DFT results

A neutral As-on-Al antisite in Ga5AlAs6 [R3] (48-atom cell, from the pure elements) was studied in r2SCAN+rVV10 (remark: doubtful: it includes the strain energy of another functional's geometry), where its formation enthalpy equals 2.50 eV.
A neutral B vacancy (next to 2 B, 4 Co and 3 Ni) in FeCo2NiB4 [Amm2] (24-atom cell, from the pure elements) was studied in PBEsol, where its formation enthalpy equals 1.09 eV.
Neutral interstitial lithium in tetragonal hafnium titanate (HfTiO4) [P-421m] (24-atom cell, from the pure elements) was studied in TPSS (remark: doubtful: it includes the strain energy of another functional's geometry), where its formation enthalpy equals -1.18 eV.
Within PBEsol, a neutral Au-on-In antisite (site 3 of 5) in Au4In7Sb [Amm2] (24-atom cell, from the pure elements) is found to have a formation enthalpy of 0.37 eV.
A neutral Sn vacancy in CdSnO3 [R32] (30-atom cell, from the pure elements) was studied in PBEsol, where its formation enthalpy equals 10.46 eV.
A neutral In vacancy (site 2 of 5) in In5NP2As2 [Cm] (30-atom cell, from the pure elements) was studied in r²SCAN, where its formation enthalpy equals 2.87 eV.
A neutral aluminum-on-indium antisite (site 2 of 5) in trigonal In5AlN6 [P3m1] (36-atom cell, from the pure elements) was studied in PBE, where its formation enthalpy equals -2.76 eV.
Neutral interstitial boron in C49 zirconium disilicide (30-atom cell, Si-rich) was studied in r2SCAN+D3(BJ)-ATM (remark: doubtful: it includes the strain energy of another functional's geometry), where its formation enthalpy equals 2.54 eV.
A neutral sodium interstitial in rhombohedral NaLiNb2O6 [R3] (40-atom cell, from the pure elements) was studied in PBE, where its formation enthalpy equals 0.91 eV.
Within PBE, a neutral vacant cadmium site in perovskite caesium cadmium fluoride (40-atom cell, from the pure elements) (remark: doubtful) is found to have a formation enthalpy of 6.48 eV.
A neutral vacant selenium site in rock-salt lead monoselenide [Fm-3m] (32-atom cell, Se-rich) was studied in LDA (remark: doubtful: it includes the strain energy of another functional's geometry), where its formation enthalpy equals 2.51 eV.
A neutral germanium interstitial in cubic trigermanium tetranitride (Ge3N4) [I-43d] (28-atom cell, Ge-rich) was studied in PBE (remark: doubtful), where its formation enthalpy equals 7.22 eV.
Within PBE+D3(BJ), neutral interstitial copper in monoclinic dialuminum trisulfide (Al2S3) [Cc] (30-atom cell, S-rich) (remark: doubtful: it includes the strain energy of another functional's geometry) is found to have a formation enthalpy of 1.89 eV.
Within SevenNet-l3i5 (machine-learned potential), a neutral titanium-on-hafnium antisite (site 2 of 3) in monoclinic Hf3Ti3N4O6 [Cm] (48-atom cell, from the pure elements) is found to have a formation enthalpy of 0.99 eV.
Within PET-OMat-S+D3(BJ) (machine-learned potential), a neutral selenium-on-sulfur antisite (site 2 of 4) in monoclinic Mo3S4SeTe [Cm] (27-atom cell, from the pure elements) is found to have a formation enthalpy of 0.49 eV.
Within PET-MAD-S 1.6 (machine-learned potential), a neutral vacant arsenic site in tetragonal gallium monoarsenide (GaAs) [I-4m2] (under +1% of biaxial strain in the (001) plane, 32-atom cell, As-rich) is found to have a formation enthalpy of 3.55 eV.
Within r²SCAN, a neutral silicon-on-tin antisite (next to 1 Si and 3 Sn) in rhombohedral Sn2GeSi [R3m] (28-atom cell, from the pure elements) (remark: doubtful: it includes the strain energy of another functional's geometry) is found to have a formation enthalpy of 0.00 eV.
A neutral vacant silicon site (site 2 of 8) in monoclinic HfTi2TaSi8 [Pm] (24-atom cell, from the pure elements) was studied in r²SCAN, where its formation enthalpy equals 0.14 eV.
A neutral vacant nitrogen site (site 1 of 2) in β-trisilicon tetranitride (42-atom cell, Si-rich) was studied in PET-OMat-S+D3(BJ) (machine-learned potential), where its formation enthalpy equals 2.64 eV.
Within LDA, a neutral vacant cobalt site in FeSi-type cobalt monogermanide (32-atom cell, Co-rich) (remark: doubtful: it includes the strain energy of another functional's geometry) is found to have a formation enthalpy of 0.85 eV.
Within PBEsol, a neutral vacant hafnium site (8-fold site) in tetragonal Hf2SnSiO8 [I-4m2] (24-atom cell, from the pure elements) (remark: doubtful: it includes the strain energy of another functional's geometry) is found to have a formation enthalpy of 17.57 eV.
Within WC, a neutral vacant tellurium site (next to 3 Mg and 1 Zn) in monoclinic Mg2CdZnTe4 [Cm] (32-atom cell, from the pure elements) is found to have a formation enthalpy of 3.24 eV.
Within PBE, a neutral vacant gallium site (site 3 of 4) in triclinic Ga2AlAs2Sb [P1] (24-atom cell, from the pure elements) (remark: doubtful) is found to have a formation enthalpy of 2.71 eV.
Within MACE-MPA-0 (machine-learned potential), a neutral oxygen interstitial in cubic Ca6HfO8 [Fm-3m] (30-atom cell, from the pure elements) is found to have a formation enthalpy of 0.80 eV.